First-principles data

We ran r²SCAN on Pd4RhSc5 (110) (P4/mmm, tetragonal) (9.2 Å film) and found that its average nearest-neighbor distance is 2.722 Å, its distance between the top and bottom atomic planes of the slab is 7.037 Å and its minimum interatomic distance is 2.588 Å.

We ran HSE06 on tysonite-type BiF3 (0001) (3.6 Å film) and found that its calculated band gap is 5.04 eV.

When GaRbP (010) (C2/m, monoclinic) (7.9 Å film) is calculated with r²SCAN, the calculated smallest direct gap is 0.951 eV.

We ran r²SCAN on Se substituting for P in Al4PAsSb2 (Pmm2) (1 in 4) and found that its a-axis length is 4.199 Å, its cell parameter along the b axis is 8.360 Å, its c-axis lattice parameter is 5.832 Å, its mean dopant–neighbour distance over the 4 closest atoms is 2.598 Å and its volume change per atom is 0.886 %.